First-principles data

amorphous GaZnO_x (Ga/Zn = 1/2), Zn atom (bonded to 4 O; 3.46 Å from the defect) at an O vacancy (charge +2; the missing O was bonded to 2 Ga and 2 Zn; nearest metals Zn at 2.1 Å, Ga at 2.5 Å, Ga at 2.6 Å, Ga at 2.6 Å and Zn at 2.7 Å) by DFT-r2SCAN (remark: not checked against measurements; a learned potential made the glass; without the cell's charged background, about 0.2 eV higher per unit of positive charge; with the core hole its sign may differ) => initial-state chemical shift of the Zn 1s binding energy from its mean in the defect-free film 0.05 eV, change in the atom's initial-state Zn 1s binding energy on introducing the defect -0.18 eV
red copper oxide [Pn-3m, No. 224], N-Cl pair (NO–ClO), most favourable atomic arrangement for each defect charge by DFT-HSE06 (remark: the supercell may bias an open shell's anisotropy; not checked against measurements) => lower bound over defect orientations of the formation energy change per unit tensile biaxial strain in the (001) plane, charge +1, Fermi level at VBM -49 meV/%, largest (most positive) strain derivative of the formation energy among defect orientations, (001) biaxial tension, charge state +1, Fermi level at the valence band maximum -5 meV/%, dE_f/dε for uniaxial stress ∥ [110] (ε > 0 in tension, q = +1, E_F = E_VBM, min. over orientations) -29 meV/%, maximum strain derivative of the defect formation energy over orientations, uniaxial tension along [110], charge state +1, Fermi level at the VBM 4 meV/%
silicon-rich amorphous SiN:H network in which H makes up 13% of the atoms (Si52N56H16 cell), reaction Si-H + NH3 → Si-NH2 + H2 of one molecule with one Si-H bond, cleavage of one 1.48 Å bond chosen for a low-lying transition state, between an attacked Si bonded to 1 H and 3 N and a leaving H bonded to 1 Si by r2SCAN+rVV10 (remark: barely checked against measurements; the glass is a bond-switching model; other bonds change too; probably about 0.2 eV too low, to judge by coupled cluster on molecules; a higher saddle may lie on the way) => transition state energy E_TS (referenced to the free gas and pristine glass) 0.77 eV
aluminium nitride, C substitutional on Al (CAl), net magnetization 1 μB (q = 0), 0 μB (q = -1) by HISS (remark: such barriers missed their lab check, and real ones can be far lower) => E_b,n (classical, CC diagram, q = 0 before capture) 0.02 eV, Marcus barrier for electron capture in charge state 0 0.01 eV, hole capture barrier from Marcus theory (initial charge state -1) 1.14 eV
a single Zr adatom at a B step (with a triangular microfacet) of Ir(111) by r2SCAN+rVV10 => nearest-neighbor Ir distance at the step foot 2.59 Å, Bader charge at the step's foot 1.63 e, absolute Hirshfeld spin moment at the foot of the step 0.00 Bohr magnetons
gallium mononitride, vacancy-Be pair (VGa–BeGa), charge -2, spin 1, about C1 symmetry, nucleus: Ga with 4 N at 1.92 to 1.95 Å, 3.94 Å from the atom with the most spin by r2SCAN on HSE06 geometries (remark: the isotropic part lacks core polarization; in a test radical the isotropic part was over 25% off the all-electron value) => Fermi contact term for ⁶⁹Ga -49.6 MHz, Ga-69 dipolar hyperfine constant A_dip (A∥ = A_iso + 2A_dip) 1.53 MHz
dissociation of adsorbed N2H4 into 2 adsorbed NH2 on Mo(321) with 1.2 preadsorbed C6H6 per nm², surface cell area 1.67 nm² by r2SCAN+rVV10//rev-vdW-DF2 (remark: the same calculation in rev-vdW-DF2 missed its lab check on clean surfaces' barriers; any barrier to entering the layer is left out; no saddle was found on the path) => apparent barrier along the proposed path, referenced to the gas-phase reactant -1.79 eV
cubic boron monoarsenide [F-43m, No. 216], vacancy-As pair (VB–AsB), most favourable atomic arrangement for each defect charge by DD-r2SCAN (remark: not checked against measurements) => minimum principal component of the elastic dipole tensor, charge state -1, Fermi level at the valence band maximum (positive for expansion) 6.7 eV, middle of the three eigenvalues of the elastic dipole P, charge state q = -1, Fermi level pinned at the VBM, P > 0 for expansion 12.8 eV, highest elastic dipole principal value for the defect with charge -1, Fermi level at the top of the valence band (expansion positive) 15.0 eV
hafnium(III) nitride [Fm-3m, No. 225], vanadium interstitial defect by RPBE on r2SCAN geometries (remark: not checked against measurements) => E_sol(V) vs. bulk V 8.19 eV
Gd-substituted polar orthorhombic HfO2 with Gd on 6.25% of cation sites and 1.56% of the O sites vacant to compensate it, Hf30Gd2O63 SQS (one configuration), (001) film strained biaxially by -2%, collective polarization reversal with role reversal of polar and spacer layers by DFT (LDA) (remark: not checked against measurements) => energy barrier to polarisation reversal, ΔE_b 60.5 meV per formula unit, total energy change on polarization reversal with the dopant configuration frozen 26.2 meV per formula unit, P_s along c (ΔP/2) 56.0 μC/cm2
RuTi [Pm-3m, No. 221], Mn diffusion by exchange with a vacancy, substitutional on the Ti site, paired with V_Ti by optB86b-vdW on r2SCAN geometries (remark: not checked against measurements; an upper bound; a lower path may be missing; activation energies built on it missed their lab check) => 3D migration barrier 2.58 eV, highest transition-state energy among the impurity hops, referenced to the ground-state impurity–vacancy complex 2.35 eV
amorphous In-Ga oxide (In:Ga = 3:1), In atom (bonded to 5 O; to 6 O without the defect; 2.60 Å from the defect) at an O vacancy holding one H (charge +1; as H on metal; the missing O was bonded to 3 In; nearest metals In at 2.2 Å, In at 2.5 Å, In at 2.6 Å, In at 2.8 Å and Ga at 3.0 Å) by LAK on r2SCAN geometries (remark: such values missed their lab check, which had only other elements; a learned potential made the glass) => ¹¹⁵In quadrupolar coupling constant C_Q 257 MHz
α-aluminum(III) oxide [R-3c, No. 167], Y-Ga pair (YAl–GaAl), most favourable atomic arrangement for each defect charge by DFT-r2SCAN (remark: not checked against measurements) => algebraically smallest eigenvalue of P_ij, the elastic dipole tensor, in the 0 charge state (positive if the crystal expands) 17.9 eV, median of the three elastic dipole tensor eigenvalues for the defect with charge 0 (positive when the crystal tends to expand) 30.3 eV, highest principal component of the elastic dipole tensor, P_max (charge state 0, positive for expansion of the host) 30.3 eV
alpha-quartz SiO2 [P3221], Ge on Si's site next to interstitial K, charge 0, spin 1/2, about C1 symmetry, nucleus: Ge with 4 O at 1.83 to 1.90 Å, part of the defect and with the most spin by DD-PBE0 on HSE06 geometries (remark: this charge is never the stable one; the isotropic part lacks core polarization) => isotropic component of the germanium-73 hyperfine tensor -833 MHz, b(⁷³Ge) (hyperfine tensor with A∥ = a + 2b) -14.7 MHz
the aqueous cleavage of the Zn-O bond of Zn(OH)(H2O)2-OZn(OH)(H2O)2 (a cluster model of an oxide of In, Ga, Zn or Sn, such as IGZO or ITO) by two HF, 3 further explicit waters, etchant at 1 mol/L, its parts already together, a path on which the metal first binds the new group by LC-ωPBE-D3(BJ)/SMD//B3LYP-D4 (remark: this method missed its lab check; includes the metal's uptake of water; the metal may hold too few waters; forms with a further bridge, which can be much lower, were left out) => Gibbs free energy of TS2 (Zn–F bond formation) relative to the separated reactants at 25 °C -39.6 kJ/mol, free energy of intermediate 2, with the bond unbroken and a new non-aqua ligand on the metal centre, relative to the isolated reactants at 25 °C -67.8 kJ/mol, relative Gibbs energy of the third transition state (hydrogen transfer, 25 °C, separated reactants = 0) -45.6 kJ/mol
gaseous MoCl4(NEt2), name: tetrachloro(diethylamido)molybdenum by G0W0@ωB97X-D3(BJ)//ωB97X-D3(BJ) (remark: not checked against measurements) => IE of occupied level 13, numbered from the top with degenerate levels merged 13.2 eV, IE of occupied level 14, numbered from the top with degenerate levels merged 13.6 eV, IE of occupied level 15, numbered from the top with degenerate levels merged 13.6 eV, IE of occupied level 16, numbered from the top with degenerate levels merged 13.8 eV, IE of occupied level 17, numbered from the top with degenerate levels merged 14.1 eV, IE of occupied level 18, numbered from the top with degenerate levels merged 14.3 eV